Calculations on Pd substituting for Co in CoSi4 (space group I4/mmm) (1 in 5) with r2SCAN yield a unit-cell parameter a of 3.802 Å, a length of lattice vector c of 10.02 Å, a mean dopant–neighbour distance over the 8 closest atoms of 2.449 Å and a ΔV/V (per-atom volumes) of 3.924 %.
Calculations on Pd substituting for Ru (site 3 of 3) in MgY6Ru5 (space group C2/m) (1 in 10) with r2SCAN yield a substitution energy of -1.37 eV.
Calculations on a (001) film of Y5AuTe4 (about 9 Å thick (on the ordered crystal's own axes)) with r2SCAN yield a D(E) averaged from about 0.2 eV below to about 0.2 eV above E<sub>F</sub> of 0.667 states/eV per atom.
With r2SCAN, we obtain for the (11-20) surface plane of Ru<sub>3</sub>Co<sub>2</sub>Ni intermetallic (space group P3m1) (7.9 Å thick layer) (remark: doubtful) an E<sub>vac</sub> − E<sub>F</sub> of 4.31 eV.
With HSE06, we obtain for a thin film exposing the (11-20) face of SrRh<sub>2</sub>Zn intermetallic (about 11 Å thick, orientation given in the ordered crystal's axes, with iridium in place of the outermost rhodium) an E<sub>vac</sub> − E<sub>F</sub> of 3.77 eV.
With vdW-DF-cx, we obtain for the (11-20) surface of Sr2RhGa (space group R3m) (10.7 Å film) (remark: doubtful: it includes the strain energy of another functional's geometry) a γ<sub>surf</sub> of 0.90 J m-2.
Calculations on the point defect Na<sub>In</sub> in hexagonal InGaO<sub>3</sub> (space group P6<sub>3</sub>/mmc) (1-in-6 replacement) with PBEsol yield a substitution energy of 4.16 eV.
Calculations on the (010) surface plane of Mg<sub>4</sub>La<sub>2</sub>PtCu intermetallic (space group Amm2) (6.5 Å thick layer) with r2SCAN yield a γ<sub>surf</sub> of 1.00 J m-2.
With PBEsol+DMFT, we obtain for L12 TiAl<sub>3</sub> a maximum dynamically screened moment of a d shell in the paramagnetic state of 0.160 μ_B and an instantaneous d-shell moment (maximum over sites) of 1.655 μ_B.
Calculations on In3PAs2 (space group Imm2) with SevenNet-0 (machine-learned potential) yield a Hill-averaged shear modulus G<sub>H</sub> of 19.56 GPa, a Young's modulus E in the Hill approximation of 51.45 GPa, a ν<sub>H</sub> of 0.315, a H<sub>V</sub> (empirical estimate) of 2.954 GPa, a polycrystalline longitudinal sound velocity of 3.757 km s⁻¹ and a transverse sound velocity v<sub>t</sub> of the polycrystalline aggregate of 1.953 km s⁻¹.
With r²SCAN+D3(BJ)-ATM, we obtain for the yttrium iridium phosphide YIr<sub>2</sub>P<sub>2</sub> (space group P4/nmm) a D(E) averaged from about 0.2 eV below to about 0.2 eV above E<sub>F</sub> of 0.340 states/eV per atom.
With HSE06, we obtain for the (100) surface plane of Hf1 N2 O1 Zr1 (space group I4mm) (4.0 Å thick layer) a γ<sub>surf</sub> of 1.07 J m-2.